Calculated properties

[HSE06@PBE] orthorhombic AlIn2AsSb2 in Imm2, (010) slab, 19.8 Å film: electron affinity = 4.00 eV
[PET-OMAD-S (machine-learned potential)] orthorhombic ordered Hf0.5Ti1.5N in Amm2, (010) slab, 3.5 Å film: surface energy = 2.15 J/m²
[GGA-PBE] LuPd3 in Pm-3m: density of states within about 0.2 eV of the Fermi level = 0.557 states/eV per atom, mean Fermi velocity = 4.184 10⁵ m/s
[HSE06@PBE] monoclinic ordered BeBr0.5Cl1.5 in Cm: computed band gap = 7.34 eV
[GGA-PBE] GeSi2 in C2/c, (001) surface, 9.7 Å film, hydrogen-capped: surface energy relative to the bulk and H2 molecules = 0.155 J/m²
[GGA-PBEsol] rhombohedral Ti2CN in R-3m, (11-20) slab, 9.1 Å film (remark: doubtful: it includes the strain energy of another functional's geometry): surface energy = 3.47 J/m²
[PET-OMat-S (machine-learned potential)] tetragonal Al2GaSbAs2 in I-4m2, (100) slab, 8.4 Å film: surface energy = 0.56 J/m²
[GGA-PBEsol] tetragonal ordered NaTa0.5Nb0.5O3 in P4/mmm: mean electronic relative permittivity = 5.696, long-wavelength refractive index (mean over directions) = 2.387
[r²SCAN] rhombohedral ordered GeS0.5Te0.5 in R3m: computed widest gap near the Fermi level = 0.670 eV, computed gap between filled and empty levels = 0.670 eV
[HSE06@PBE] monoclinic ordered W0.5Mo0.5O3 in Pm, two-dimensional (2D) nanosheet, 2 layers (remark: doubtful): ionization potential = 8.76 eV
[r²SCAN] bcc chromium, (001) slab, 7.0 Å film (remark: doubtful: it includes the strain energy of another functional's geometry): surface energy = 4.05 J/m² [expt.: Cr (bcc, Im-3m): mean surface energy = 2.2 J/m²]
[GGA-PBEsol] tetragonal CuIr2 in I4/mcm, (101) slab, 8.8 Å film: surface energy = 1.68 J/m²
[rev-vdW-DF2] AsGaSe2Te in Cm, sheet, 2 layers (remark: doubtful): work function = 5.51 eV
[GGA-PBE] Sn2CuAu, film with its surfaces parallel to the (10-10) planes, about 8 Å thick: density of states within about 0.2 eV of the Fermi level = 0.605 states/eV per atom
[HSE06@PBE] monoclinic BaNCSCl in P21/m, (010) slab, 4.6 Å film: computed smallest direct gap = 5.368 eV
[PBE0@PBE] InGaSSe in R3m: computed band gap = 2.16 eV
[r²SCAN] Ga4In2SeS5, two-dimensional (2D) nanosheet (remark: doubtful): electron affinity = 4.02 eV
[GGA-PBE] hexagonal Co2Pd in P63/mmc, (10-10) slab, 7.2 Å film: surface energy = 1.85 J/m²
[GGA-PBEsol] trigonal Ti3CN2 in P-3m1: lattice constant a = 2.995 Å, lattice constant c = 7.339 Å, density = 5.347 g/cm³, mean distance to the nearest neighbour = 2.109 Å, shortest distance between two atoms = 2.104 Å
[GGA-PBE] orthorhombic Sn2CuAg5 in Pmm2, neutral Ag monovacancy (V(Ag)) (site 2 of 3), 32-atom cell, from the pure elements: defect formation energy = 0.39 eV
[GGA-PBEsol] orthorhombic PdPtFe2 in Pmmm: volume = 13.3 Å³ per atom
[GGA-PBE] trigonal ordered Sc0.25In0.25Al0.5N in P3m1, (11-20) slab, 8.3 Å film: electron affinity = 3.31 eV
[GGA-PBE] rhombohedral CdPbSSe in R3m, (11-20) slab, 4.2 Å film: electron affinity = 3.47 eV
[DFT-LDA] Sb2S3 in R-3m, Se substituting for S (3-fold site), 1 in 21 (remark: doubtful: it includes the strain energy of another functional's geometry): substitution energy = 0.07 eV